Computed values

Y$_{4}$MnSe$_{7}$ (#8) was studied in HSE06 hybrid DFT, where its computed band-gap energy equals 1.35 eV.